- Si-I, nearest-neighbor C<sub>Si</sub>–Va<sub>Si</sub> pair, charge +1, spin 1/2, about C3v symmetry, nucleus: Si with 1 C at 1.91 Å and 3 Si at 2.38 to 2.41 Å, 1.91 Å from the atom with the most spin, mean of 3 alike: r²SCAN on HSE06 geometries (remark: sensitive to the k-mesh; the isotropic part lacks core polarization) ²⁹Si isotropic hyperfine coupling constant 29.6 MHz, axial component b of the ²⁹Si hyperfine tensor (A∥ = a + 2b) 0.87 MHz
- 4H-SiC, nearest-neighbor Va<sub>C</sub>–Va<sub>C</sub> pair, 4H polytype, charge -1, spin 1/2, on the quasi-cubic site of C and the quasi-cubic site of C, about C1 symmetry, nucleus: Si with 3 C at 1.87 to 1.93 Å, 3.12 Å from the atom with the most spin: HSE06 (remark: the isotropic part lacks core polarization) ²⁹Si isotropic hyperfine coupling constant -107 MHz, axial component b of the ²⁹Si hyperfine tensor (A∥ = a + 2b) -9.98 MHz
- α-quartz SiO<sub>2</sub>, nearest-neighbor N<sub>O</sub>–F<sub>i</sub> pair, charge -1, spin 1/2, about C1 symmetry, nucleus: Si with 3 O at 1.62 to 1.63 Å and 1 N at 1.69 Å, 1.69 Å from the atom with the most spin: PBEsol on HSE06 geometries (remark: the isotropic part lacks core polarization) ²⁹Si isotropic hyperfine coupling constant 26.3 MHz, axial component b of the ²⁹Si hyperfine tensor (A∥ = a + 2b) -3.10 MHz
- β-Si<sub>3</sub>N<sub>4</sub>, nearest-neighbor O<sub>i</sub>–O<sub>i</sub> pair, charge -1, spin 1/2, about C1 symmetry, nucleus: Si with 1 O at 1.59 Å and 3 N at 1.69 to 1.71 Å, 1.71 Å from the atom with the most spin: PBEsol on HSE06 geometries (remark: the isotropic part lacks core polarization) ²⁹Si isotropic hyperfine coupling constant 12.9 MHz, axial component b of the ²⁹Si hyperfine tensor (A∥ = a + 2b) -2.16 MHz
- zinc-blende Si<sub>0.5</sub>Ge<sub>0.5</sub>, Va<sub>Si</sub>, an ordered alloy, charge -3, spin 1/2, about C2v symmetry, nucleus: Si with 4 Ge at 2.40 to 2.44 Å, 4.47 Å from the atom with the most spin, mean of 4 alike: PBEsol on HSE06 geometries (remark: rough, as it's sensitive to the k-mesh; the isotropic part lacks core polarization) ²⁹Si isotropic hyperfine coupling constant -4.68 MHz, axial component b of the ²⁹Si hyperfine tensor (A∥ = a + 2b) -1.57 MHz
- sinoite (Si<sub>2</sub>N<sub>2</sub>O), Cu<sub>Si</sub>, charge -2, spin 1/2, about C1 symmetry, nucleus: Si with 1 O at 1.63 Å and 3 N at 1.65 to 1.74 Å, 2.98 Å from the atom with the most spin: PBEsol on HSE06 geometries (remark: the isotropic part lacks core polarization) ²⁹Si isotropic hyperfine coupling constant 6.07 MHz, axial component b of the ²⁹Si hyperfine tensor (A∥ = a + 2b) 0.57 MHz